* Sc7As2Te2 (space group Imm2), neutral Te interstitial, 33-atom cell, from the pure elements: r²SCAN formation enthalpy -0.08 eV
* D022 NbAl$_{3}$ (space group I4/mmm, No. 139), V$_\text{Nb}^{0}$, supercell of 36 atoms, under niobium-rich conditions: HSE06 (remark: doubtful: it includes the strain energy of another functional's geometry) formation enthalpy 3.10 eV
* Sn$_{2}$BiSbSe$_{5}$ (space group Cm, No. 8), Sn$_\text{Bi}^{0}$, pure-element reservoirs, 36-atom supercell: PET-OMat-S (machine-learned potential) formation enthalpy -0.17 eV
* La$_{3}$Te$_{4}$ (space group I$\bar{4}$3d, No. 220), V$_\text{Te}^{0}$, supercell of 28 atoms, under tellurium-rich conditions: HSE06 (remark: doubtful: it includes the strain energy of another functional's geometry) formation enthalpy 3.35 eV
* Zr2BTe (space group P63/mmc), neutral Zr vacancy, 32-atom cell, from the pure elements: GGA-PBEsol formation enthalpy 5.46 eV
* Mg$_{2}$HfPt$_{3}$ (space group P$\bar{3}$m1, No. 164), Pt$_\text{Hf}^{0}$, pure-element reservoirs, 36-atom supercell: GGA-PBEsol formation enthalpy 1.90 eV
* Cs2GeSe4 (space group P-1), neutral Cs vacancy (site 1 of 2), 28-atom cell, from the pure elements: rev-vdW-DF2 formation enthalpy 3.85 eV
* ScInAlN$_{3}$ (space group P2/m, No. 10), V$_\text{In}^{0}$ (site 2 of 2), pure-element reservoirs, 48-atom supercell: r2SCAN+D3(BJ) formation enthalpy 5.05 eV
* V2NbMoTe8 (space group Pmm2), neutral V interstitial, 24-atom cell, from the pure elements: r²SCAN (remark: doubtful: it includes the strain energy of another functional's geometry) formation enthalpy -0.15 eV
* La$_{2}$Ag$_{3}$Zn$_{4}$In (space group P$\bar{4}$m2, No. 115), La$_\text{Ag}^{0}$ (4-fold site), pure-element reservoirs, 30-atom supercell: HSE06 (remark: doubtful: it includes the strain energy of another functional's geometry) formation enthalpy 0.96 eV
* Cs$_{2}$TlMnCl$_{6}$ (space group Fm$\bar{3}$m, No. 225), V$_\text{Mn}^{0}$, pure-element reservoirs, 40-atom supercell: r2SCAN-L (remark: doubtful: it includes the strain energy of another functional's geometry) formation enthalpy 3.84 eV
* LaPdCd (space group P31m), neutral Pd interstitial, 27-atom cell, from the pure elements: HSE06 (remark: doubtful: it includes the strain energy of another functional's geometry) formation enthalpy 0.51 eV
* BaHf$_{4}$S$_{8}$ (space group R$\bar{3}$m, No. 166), Hf$_\text{i}^{0}$, pure-element reservoirs, 26-atom supercell: r2SCAN+SOC (remark: doubtful: it includes the strain energy of another functional's geometry) formation enthalpy 1.91 eV
* Ti6Ru7Al16 (space group Fm-3m), neutral Ru vacancy (site 2 of 2), 29-atom cell, from the pure elements: rev-vdW-DF2 (remark: doubtful: it includes the strain energy of another functional's geometry) formation enthalpy 1.71 eV
* Ca$_{2}$ScRh$_{7}$P$_{3}$ (space group I$\bar{4}$m2, No. 119), V$_\text{P}^{0}$ (5-fold site), pure-element reservoirs, 26-atom supercell: MACE-MPA-0 (machine-learned potential) formation enthalpy 4.11 eV
* Ti$_{5}$TaSb$_{2}$ (space group P$\bar{4}$m2, No. 115), Ta$_\text{Sb}^{0}$, pure-element reservoirs, 32-atom supercell: optB88-vdW (remark: doubtful: it includes the strain energy of another functional's geometry) formation enthalpy 0.46 eV
* L11 PdAg (space group R$\bar{3}$m, No. 166), V$_\text{Pd}^{0}$, supercell of 32 atoms, under palladium-rich conditions: HSE06 (remark: doubtful: it includes the strain energy of another functional's geometry) formation enthalpy 1.42 eV
* Hf$_{4}$S$_{5}$Se$_{2}$Te (space group Cm, No. 8), V$_\text{S}^{0}$ (site 2 of 5), pure-element reservoirs, 24-atom supercell: LDA (remark: doubtful: it includes the strain energy of another functional's geometry) formation enthalpy 4.48 eV
* In$_{4}$Se$_{3}$S (space group P$\bar{3}$m1, No. 164), V$_\text{Se}^{0}$ (site 1 of 3), pure-element reservoirs, 48-atom supercell: r2SCAN+rVV10 formation enthalpy 2.56 eV
* MgZr$_{3}$Pd$_{12}$ (space group P4/mmm, No. 123), V$_\text{Pd}^{0}$ (site 2 of 5), pure-element reservoirs, 32-atom supercell: r2SCAN-L (remark: doubtful: it includes the strain energy of another functional's geometry) formation enthalpy 2.04 eV
* Na$_{3}$Ca$_{3}$AlSb$_{4}$ (space group P6$_{3}$mc, No. 186), H$_\text{i}^{0}$, pure-element reservoirs, 44-atom supercell: HSE06 (remark: doubtful: it includes the strain energy of another functional's geometry) formation enthalpy 1.46 eV
* Sc$_{3}$Fe$_{7}$Ga$_{2}$ (space group C2/m, No. 12), V$_\text{Sc}^{0}$ (20-fold site), pure-element reservoirs, 36-atom supercell: r²SCAN formation enthalpy 3.65 eV
* Cd$_{4}$SnSe$_{5}$ (space group C2/m, No. 12), V$_\text{Cd}^{0}$ (site 1 of 2), pure-element reservoirs, 30-atom supercell: r2SCAN+D3(BJ)-ATM (remark: doubtful: it includes the strain energy of another functional's geometry) formation enthalpy 1.44 eV
* Lu$_{2}$GeSiO$_{7}$ (space group Cm, No. 8), V$_\text{Lu}^{0}$, pure-element reservoirs, 33-atom supercell: r²SCAN (remark: doubtful) formation enthalpy 15.44 eV